{"formula": "interstitial Cl atom beneath the TaSi2(10-12) surface with Si termination", "case": "1.0 Cl atoms/nm², most stable site up to 2.15 Å deep", "xc": "rev-vdW-DF2", "remark": "a host atom moved far off its site; metastable, as a structure with a displaced host atom lies over 1 eV lower", "frequency ν of the softest of the three localized Cl modes with the host held fixed [cm^-1]": 147, "Cl local vibrational mode (LVM) frequency, middle of three, host frozen [cm^-1]": 315, "frequency ν of the stiffest of the three localized Cl modes with the host held fixed [cm^-1]": 423}
{"formula": "single Cl atom inserted into amorphous Ta4N", "case": "in one cell, at the most stable site, with nearby atoms Ta 2.47, Ta 2.54, Ta 2.64, Ta 2.64, Ta 2.70 Å away", "xc": "r2SCAN", "remark": "a most stable site has a host atom moved to another place, and a lower one may have been missed; a learned potential made the glass", "frequency of the lowest of three localized Cl vibrations with the host held fixed [cm^-1]": 179, "vibrational wavenumber of Cl in the frozen host (intermediate of three modes) [cm^-1]": 222, "frequency of the highest of three localized Cl vibrations with the host held fixed [cm^-1]": 310}
{"formula": "single Cl atom inserted into amorphous TaC", "case": "in one cell, at the most stable site, with nearby atoms Ta 2.57, Ta 2.62, Ta 2.73, C 2.79, Ta 2.81, C 2.85, C 2.89, C 2.94, Ta 3.15 Å away", "xc": "r2SCAN", "remark": "a most stable site has a host atom moved to another place, and a lower one may have been missed; a learned potential made the glass", "frequency of the lowest of three localized Cl vibrations with the host held fixed [cm^-1]": 203, "vibrational wavenumber of Cl in the frozen host (intermediate of three modes) [cm^-1]": 227, "frequency of the highest of three localized Cl vibrations with the host held fixed [cm^-1]": 265}